Computed values

| Crystal | Symmetry | Case | measured | Theory | Remark | Total magnetic moment per atom [μ_B/atom] |
|---|---|---|---|---|---|---|
| L10 FeNi | - | - | Fe0.5Ni0.5 (alloy, Fm-3m): saturation moment per atom = 1.56 μB (single crystal, 300 K, disordered, volume magnetization) | LDA | - | 1.5 |
| monoclinic nickel iodide (NiI2) | C2/m | - | - | r²SCAN | - | 0.0 |
| trigonal PtRuCs4F12 | P-3m1 | - | - | r²SCAN | - | 0.1 |
| LuCo2B | P6222 | - | - | PBE | - | 0.0 |
| VPBr | - | 2D form, under an in-plane biaxial strain of +2% | - | PBE | doubtful | 0.1 |
| rhombohedral BiRuSc2O6 | R3 | - | - | PBE | - | 0.1 |
| monoclinic CoCdSe2 | Cm | - | - | PBEsol | - | 0.0 |
| TiNiO2Br2 | - | 2D form | - | HSEsol | - | 0.3 |